First-principles data

Compound	System	Theory	Remark	Result
clean (0001) facet of Ru	(2,4-dimethylpentadienyl)(ethylcyclopentadienyl)ruthenium adsorbed on a full inhibitor layer of bis(dimethylamino)dimethylsilane (bound by SiMe2(NMe2)2 → SiC6H17N2* + ½ H2; 1.9 per nm²), less one molecule per cell,, cell footprint 1.57 nm²	transition-state theory on r²SCAN+rVV10	not checked against measurements; with estimated vibrations	Arrhenius activation energy E_a,des for desorption of the intact molecule, T = 250 °C 1.27 eV; log10 of the frequency factor for molecular desorption in s⁻¹ at 250 °C 18.9; log10 k_des (k_des in s⁻¹) for desorption of the intact molecule at 150 °C 3.7; log10 k_des (k_des in s⁻¹) for desorption of the intact molecule at 250 °C 6.7; log10 k_des (k_des in s⁻¹) for desorption of the intact molecule at 350 °C 8.6
a-HfO2 (6.7 OH/nm²)	bis(cyclopentadienyl)ruthenium adsorbed, cell footprint 1.19 nm²	transition-state theory on optB88-vdW//r²SCAN+rVV10	not checked against measurements; one patch of a glass that a learned potential made	Arrhenius activation energy E_a,des for desorption of the intact molecule, T = 250 °C 1.02 eV; log10 k_des (k_des in s⁻¹) for desorption of the intact molecule at 150 °C 4.1; log10 k_des (k_des in s⁻¹) for desorption of the intact molecule at 250 °C 6.5; log10 k_des (k_des in s⁻¹) for desorption of the intact molecule at 350 °C 8.0; log10 k_des (k_des in s⁻¹) for desorption of the intact molecule at 450 °C 9.1